Calculated properties

Task: estimate the rev-vdW-DF2 result for Ti(N(CH3)2)2(C2H5)Cl adsorbed on Al-terminated Al3Ti(110).
Answer: C–C bond length in the adsorbate 1.54 Å, d(Ti–H) in the adsorbate 2.10 Å, longest Ti-N bond length in the adsorbate 2.32 Å, longest C-N bond length in the adsorbate 1.48 Å and d(Ti–Cl) in the adsorbate 2.44 Å

Task: estimate the rev-vdW-DF2 result for c-CH₂CH₂CH₂CH₂CH₂CH₂/Cu(111).
Answer: C–C bond length in the adsorbate 1.53 Å